Computed values

Task: estimate the the study of a defect (r²SCAN+rVV10, along one configuration coordinate) result for the Mn<sub>V</sub> defect in V<sub>2</sub>O<sub>5</sub> (C2/m).
Answer: width of the defect's emission band at half its height, at 300 K 0.55 eV and defect's Huang-Rhys factor 7.0

Q: What does HSE06, as a correction to r²SCAN+rVV10 give for the (110) surface of Tl2MoOF5 (I4mm) (remark: from the mean of two faces 0.8 eV apart; the crystal distorts in a learned potential)?
A: The ionisation energy by HSE06 is 6.58 eV and the electron affinity by HSE06 is 3.48 eV.

Q: What does r²SCAN give for AgSbSeO<sub>2</sub>F<sub>6</sub> (P2<sub>1</sub>/c)?
A: The volume is 16 Å³/atom.

Q: What does r²SCAN+rVV10 give for CdBe<sub>4</sub>Te<sub>5</sub> (I-4)?
A: The volume is 24 Å³/atom.

Q: What does r²SCAN give for Pd<sub>2</sub>Cu<sub>3</sub> (R-3m)?
A: The mean energy of a set of vacancies is 1.21 eV.

Task: estimate the r²SCAN result for Cr<sub>4</sub>Al<sub>13</sub>Si<sub>4</sub> (F-43m).
Answer: volume 15 Å³/atom

Task: estimate the r²SCAN result for FeCo<sub>4</sub> (I4/m).
Answer: density 8.80 g/cm³, energy above competing phases 84 meV/atom, cohesive energy 4.72 eV/atom and states at Fermi level 0.68 per eV per atom

Q: What does r²SCAN+rVV10 give for In<sub>8</sub>Se<sub>12</sub>S<sub>3</sub> (C2/c)?
A: The formation energy is -0.6 eV/atom.

Task: estimate the r²SCAN+rVV10 result for PtBiSb(100) (P2<sub>1</sub>3).
Answer: surface energy 0.9 J/m2

Q: What does r²SCANh give for SrInP (Pnma)?
A: The density is 4.68 g/cm³ and the energy above competing phases is 25 meV/atom.

Q: What does r²SCAN give for the (103) surface of SrMg5Ge2 (Immm)?
A: The work function is 3.9 eV.

Task: estimate the r²SCAN+U result for Zn<sub>2</sub>V<sub>3</sub>O<sub>8</sub> (P31c) (remark: the magnetic order is undecided).
Answer: largest atomic moment 0.77 μB, magnetisation 0.25 T and lead of parallel spins over the best other order 0.0 meV per magnetic atom